DFT results

Ru4Hf3Sb in R-3m by DFT (r2SCAN) → position of the reflectivity dip 560 nm, reflectance at the dip 48 %
MgAg2Sb in I4/mmm by DFT (r2SCAN) → position of the reflectivity dip 500 nm, reflectance at the dip 51 %
Mg2AgGa3 in Fmmm by DFT (r2SCAN) → position of the reflectivity dip 500 nm, reflectance at the dip 68 %
IrNdSi in P213 by DFT (r2SCAN) → position of the reflectivity dip 530 nm, reflectance at the dip 49 %
SnAu3Sr2 in Pmm2 by DFT (r2SCAN) → position of the reflectivity dip 520 nm, reflectance at the dip 42 %
IrSrSi3 in I4mm by DFT (r2SCAN) → position of the reflectivity dip 460 nm, reflectance at the dip 43 %
Ga2PtTi in P4/mmm by DFT (r2SCAN) → position of the reflectivity dip 390 nm, reflectance at the dip 42 %
In7Cu4Y3 in C2/m by DFT (r2SCAN) → position of the reflectivity dip 480 nm, reflectance at the dip 51 %
Ca6Sn2NSe in Fm-3m by r²SCAN+rVV10 → position of the reflectivity dip 480 nm, reflectance at the dip 30 %
Al4InCu15 in P4/mmm by DFT (r2SCAN) → position of the reflectivity dip 570 nm, reflectance at the dip 41 %
PdSc in Cmcm by DFT (r2SCAN) → position of the reflectivity dip 400 nm, reflectance at the dip 36 %
Al4IrSrSi2 in P4/mmm by DFT (r2SCAN) → position of the reflectivity dip 420 nm, reflectance at the dip 46 %
Pd6Y2Si in Fm-3m by DFT (r2SCAN) → position of the reflectivity dip 690 nm, reflectance at the dip 44 %
BiInTl in P-6m2 by r²SCAN+rVV10 → position of the reflectivity dip 610 nm, reflectance at the dip 63 %
PtPdTi6 in Pm-3 by DFT (r2SCAN) → position of the reflectivity dip 410 nm, reflectance at the dip 41 %
RuScSrO6 in P312 by DFT (r2SCAN) → position of the reflectivity dip 500 nm, reflectance at the dip 30 %